Simulation summary

DFT (r2SCAN) predicts that BeAs2 (C2/c) has a root-mean-square displacement of Be along one axis at 298 K of 0.090 Å and a root-mean-square displacement of As along one axis at 298 K of 0.077 Å.
r2SCAN+rVV10 gives rhombohedral CsRb4K3I8 (R-3m, #166) a root-mean-square displacement of Cs along one axis at 298 K of 0.184 Å, a root-mean-square displacement of Rb along one axis at 298 K of 0.192 Å, a root-mean-square displacement of K along one axis at 298 K of 0.197 Å and a root-mean-square displacement of I along one axis at 298 K of 0.192 Å.
DFT (r2SCAN) predicts that Ba(SCN)Cl (P21/m) has a root-mean-square displacement of Ba along one axis at 298 K of 0.122 Å, a root-mean-square displacement of C along one axis at 298 K of 0.130 Å, a root-mean-square displacement of N along one axis at 298 K of 0.152 Å, a root-mean-square displacement of S along one axis at 298 K of 0.143 Å and a root-mean-square displacement of Cl along one axis at 298 K of 0.134 Å.
DFT (r2SCAN) gives PrPO4 (P21/c) a root-mean-square displacement of Pr along one axis at 298 K of 0.067 Å, a root-mean-square displacement of P along one axis at 298 K of 0.064 Å and a root-mean-square displacement of O along one axis at 298 K of 0.088 Å.
r2SCAN+U predicts that rhombohedral Mn6SbO12 (R-3, #148) has a root-mean-square displacement of Mn along one axis at 298 K of 0.071 Å, a root-mean-square displacement of Sb along one axis at 298 K of 0.060 Å and a root-mean-square displacement of O along one axis at 298 K of 0.085 Å.
DFT (r2SCAN) predicts that orthorhombic Ca2BN2H (Pnma, #62) has a root-mean-square displacement of Ca along one axis at 298 K of 0.093 Å, a root-mean-square displacement of B along one axis at 298 K of 0.088 Å, a root-mean-square displacement of N along one axis at 298 K of 0.101 Å and a root-mean-square displacement of H along one axis at 298 K of 0.157 Å.
DFT (r2SCAN) predicts that monoclinic Sc3Te2S2 (C2/m, #12) has a root-mean-square displacement of Sc along one axis at 298 K of 0.094 Å, a root-mean-square displacement of Te along one axis at 298 K of 0.089 Å and a root-mean-square displacement of S along one axis at 298 K of 0.086 Å.
DFT (r2SCAN) predicts that rhombohedral barium metasilicate (R-3m, #166) has a root-mean-square displacement of Ba along one axis at 298 K of 0.068 Å, a root-mean-square displacement of Si along one axis at 298 K of 0.060 Å and a root-mean-square displacement of O along one axis at 298 K of 0.071 Å.
DFT (r2SCAN) predicts that cubic TiW3 (Fm-3m, #225) has a root-mean-square displacement of Ti along one axis at 298 K of 0.059 Å and a root-mean-square displacement of W along one axis at 298 K of 0.052 Å.
r2SCAN+rVV10 gives LiAuI4 (P21/c) a root-mean-square displacement of Li along one axis at 298 K of 0.212 Å, a root-mean-square displacement of Au along one axis at 298 K of 0.135 Å and a root-mean-square displacement of I along one axis at 298 K of 0.155 Å.
DFT (r2SCAN) predicts that tetragonal Ba2AgScO4 (P4/mmm, #123) has a root-mean-square displacement of Ag along one axis at 298 K of 0.103 Å, a root-mean-square displacement of Ba along one axis at 298 K of 0.090 Å, a root-mean-square displacement of Sc along one axis at 298 K of 0.077 Å and a root-mean-square displacement of O along one axis at 298 K of 0.108 Å.
DFT (r2SCAN) predicts that rhombohedral K2Nd2IrO7 (R-3c, #167) has a root-mean-square displacement of K along one axis at 298 K of 0.116 Å, a root-mean-square displacement of Nd along one axis at 298 K of 0.077 Å, a root-mean-square displacement of Ir along one axis at 298 K of 0.067 Å and a root-mean-square displacement of O along one axis at 298 K of 0.102 Å.
DFT (r2SCAN) gives Ba3Sc2TeO9 (P63mc) a root-mean-square displacement of Ba along one axis at 298 K of 0.090 Å, a root-mean-square displacement of Sc along one axis at 298 K of 0.065 Å, a root-mean-square displacement of Te along one axis at 298 K of 0.059 Å and a root-mean-square displacement of O along one axis at 298 K of 0.101 Å.
r2SCAN+U predicts that tetragonal ErCrO4 (I4_1/a, #88) has a root-mean-square displacement of Er along one axis at 298 K of 0.066 Å, a root-mean-square displacement of Cr along one axis at 298 K of 0.064 Å and a root-mean-square displacement of O along one axis at 298 K of 0.082 Å.
DFT (r2SCAN) predicts that tetragonal titanium diantimonide (I4/mcm, #140) has a root-mean-square displacement of Ti along one axis at 298 K of 0.069 Å and a root-mean-square displacement of Sb along one axis at 298 K of 0.079 Å.
r2SCAN+U gives monoclinic Y2CoPdO6 (P2_1/c, #14) a root-mean-square displacement of Y along one axis at 298 K of 0.070 Å, a root-mean-square displacement of Co along one axis at 298 K of 0.066 Å, a root-mean-square displacement of Pd along one axis at 298 K of 0.054 Å and a root-mean-square displacement of O along one axis at 298 K of 0.079 Å.